compound; space group; case; method; remark; result
W atom inserted into amorphous GeS2; -; cell average, taking the minimum-energy configuration from each cell; r²SCAN+rVV10 on r²SCAN geometries; "not checked against measurements; a learned potential made the glass; the guest binds to a flaw of the glass in some cells"; transition level ε(+2/0) measured from the VBM 0.08 eV
monoclinic HfO2; P21/c; W on Hf's site next to a vacancy of Hf, net spin 2 μB at charge +2 and 1 μB at charge +1; r2SCAN; "the same atoms are lower as another defect; the pair isn't bound at some charges; this method missed its lab check"; "transition level ε(+2/+1) measured from the VBM 0.17 eV; transition level ε(+2/+1) measured down from the CBM 4.41 eV"
Ta3N5; Cmcm; Bi on Ta's site, on the 4c site with 6 N neighbours at a mean 2.08 Å; r²SCAN with HSE06 band edges; spin-orbit coupling matters here, and is left out; "transition level ε(+4/0) measured from the VBM 0.48 eV; transition level ε(+4/0) measured down from the CBM 1.79 eV; transition level ε(0/−2) measured from the VBM 1.33 eV; transition level ε(0/−2) measured down from the CBM 0.94 eV"
wurtzite beryllium monoxide; P63mc, #186; chromium interstitial; r²SCAN with HSE06 band edges; "a lower state may be missing; less sure for a partly filled d or f shell; a charge may not be stable; an unsure finite-size correction; the carriers may be the host's own; the host's gap may be too narrow"; "transition level ε(+4/+3) measured from the VBM 0.25 eV; transition level ε(+4/+3) measured down from the CBM 9.31 eV"
hafnium zirconate; Cmmm, #65; substitutional rhenium impurity at the zirconium site; r²SCAN with HSE06 band edges; "spin-orbit coupling matters here, and is left out; less sure for a partly filled d or f shell; the host's gap may be too narrow"; "transition level ε(+3/+2) measured from the VBM 1.70 eV; transition level ε(+3/+2) measured down from the CBM 3.59 eV; transition level ε(+2/+1) measured from the VBM 2.17 eV; transition level ε(+2/+1) measured down from the CBM 3.12 eV; transition level ε(+1/0) measured from the VBM 2.48 eV; transition level ε(+1/0) measured down from the CBM 2.82 eV"
2H-molybdenum(IV) selenide; -; silver interstitial; HSE06; "a lower state may be missing; a less sure level; may be too deep; less sure for a partly filled d or f shell; this method missed its lab check"; "transition level ε(+1/0) measured from the VBM 1.22 eV; transition level ε(+1/0) measured down from the CBM 0.19 eV"
zinc-blende GaAs; F-43m; interstitial N, in its lowest form at each charge; DD-r²SCAN; -; "transition level ε(0/−1) measured from the VBM 0.94 eV; d(E_T − E_V)/dp, 0/-1 level -3 meV/GPa; linear pressure coefficient of E_CBM − ε(0/-1) 116 meV/GPa"
BiSbTe3; P2/m; Zn on Bi's site, an ordered alloy; DD-RSH-CAM + a hydrogenic model with r²SCAN's band mass; "an unsure finite-size correction; spin-orbit coupling matters here, and is left out; this method missed its lab check"; "transition level ε(0/−1) measured from the VBM 0.00 eV; transition level ε(0/−1) measured down from the CBM 0.47 eV"
tetragonal germanium(IV) oxide; -; aluminum–aluminum defect pair (Al_Ge–Al_Ge), most stable geometry for each charge state; HSE06; "the pair may not be bound; not checked against measurements"; "transition level ε(−1/−2) measured from the VBM 0.86 eV; d(E_T − E_V)/dp, -1/-2 level 4 meV/GPa; linear pressure coefficient of E_CBM − ε(-1/-2) 48 meV/GPa"
rhombohedral lanthanum aluminium oxide; -; substitutional nitrogen impurity at the oxygen site, N↑ − N↓ equivalent to 2 μB at q = +1 and 1 μB at q = 0; DD-r²SCAN; "one charge is never the lowest (negative U); the spin is unsure"; "transition level ε(+1/0) measured from the VBM 1.74 eV; transition level ε(+1/0) measured down from the CBM 4.51 eV"
an extra Ni atom in organosilicate glass (SiCOH) with CH2 as a quarter of its bridges; -; mean over cells' lowest sites; r²SCAN+rVV10 on r²SCAN geometries; "not checked against measurements; the glass is a bond-switching model"; "transition level ε(+2/+1) measured from the VBM 0.47 eV; transition level ε(+1/0) measured from the VBM 2.67 eV; transition level ε(0/−1) measured from the VBM 4.04 eV"
scandium aluminum nitride (ScAl7N8); Cm, #8; silver interstitial, chemically ordered alloy; DD-RSH-CAM; "a lower state may be missing; not converged with the cell's size; less sure for a partly filled d or f shell; a charge may not be stable; this method missed its lab check"; "transition level ε(−1/−2) measured from the VBM 5.97 eV; transition level ε(−1/−2) measured down from the CBM 0.03 eV"
zircon-type ZrSiO4; -; oxygen vacancy, N↑ − N↓ equivalent to 0 μB at q = +2 and 1 μB at q = +1; HSE06; one charge is never the lowest (negative U); "transition level ε(+2/+1) measured from the VBM 3.73 eV; transition level ε(+2/+1) measured down from the CBM 2.73 eV"
alpha-Al2O3; R-3c; C on Al's site, net spin 1 μB at charge 0 and 0 μB at charge -1; HISS; "it has rearranged away from the named sites; this method missed its lab check"; "transition level ε(0/−1) measured from the VBM 5.78 eV; transition level ε(0/−1) measured down from the CBM 3.66 eV"
Zn4SeS3; P-43m, #215; substitutional silicon impurity at the zinc site, chemically ordered alloy; DD-RSH-CAM; -; "transition level ε(+2/0) measured from the VBM 2.59 eV; transition level ε(+2/0) measured down from the CBM 1.12 eV"
indium aluminum nitride (InAl7N8); Cm, #8; substitutional rhenium impurity at the indium site, chemically ordered alloy; HSE06; "spin-orbit coupling matters here, and is left out; less sure for a partly filled d or f shell; the host's gap may be too narrow"; "transition level ε(+3/+2) measured from the VBM 0.61 eV; transition level ε(+3/+2) measured down from the CBM 3.93 eV; transition level ε(+2/+1) measured from the VBM 2.33 eV; transition level ε(+2/+1) measured down from the CBM 2.21 eV; transition level ε(+1/0) measured from the VBM 3.23 eV; transition level ε(+1/0) measured down from the CBM 1.31 eV"